We ran PBE+D3 on cadmium at the mercury position (CdHg) (1-fold site) in Ga2Hg2Se3Te (P3m1, No. 156) (25% Cd doping) and found that its DOS within ~0.4 eV of EF is 0.435 states/eV per atom.
We ran DFT-PBE on CoFeMo4B4 (P4/m, No. 83) and found that its calculated E_gap is 0.00 eV.
When AlGa4P4As (Imm2, No. 44) is calculated with PET-OMat-S (machine-learned potential), the enthalpy of formation is -0.43 eV/atom.
We ran DFT-PBEsol on SbAs2P (Pm) and found that its atomic volume is 22.5 Å^3/atom.